First-principles data

r2SCAN+rVV10 predicts that CsMn3AuTe4 in Ima2 has a formation energy of -0.65 eV/atom.
PBE0 gives LuCdF5 in C2/c a formation energy of -3.38 eV/atom.
PBEsol predicts that Rb6BaSnNb6O21 in R3 has a formation energy of -2.50 eV/atom.
r²SCAN gives Sc3ZrSe4 (scandium zirconium selenide) in Pm-3m a formation energy of -1.64 eV/atom.